Calculated properties

SnSi2O6 (space group C2) was studied in MACE-MPA-0+D3(BJ) (machine-learned potential), where its mixing energy relative to SiO2 and SnO2 in the P3121 structure equals 4.905 meV/atom.